At the DFT (r2SCAN) level, Sr3LaBiSe3 (I-43m) shows a net spin moment of 0.00 μB per atom.

At the DFT (r2SCAN) level, KSc20As16Te8 (P-3m1, #164) shows a formation energy from the elements of -1.47 eV/atom.

According to DFT (r2SCAN), a (112)-oriented surface of YAu2 (I4/mmm, #139) has a specific surface energy of 1.19 J m-2.

At the PBEsol, with faces that a learned potential relaxed and DFT didn't level, ScZr2Pd2 (I4/mmm, #139) shows an E_form of a 5 nm particle from MLFF-relaxed slabs not re-relaxed in DFT of -0.376 eV/atom.

At the DFT (r2SCAN) level, Rb6W2O9 (I4/m, #87) shows a G-modulus of 7 GPa and a Young's modulus of 19 GPa.

According to r2SCAN+U+rVV10, Cu13O12(O2) (P-1) has a bulk modulus B of 131 GPa.

At the DFT (r2SCAN) level, Ta2SiC3 (P-3m1, #164) shows a bulk modulus B of 262 GPa.

According to DFT (r2SCAN), Pt2GaGe (P2_1/m, #11) has a formation energy from the elements of -0.61 eV/atom.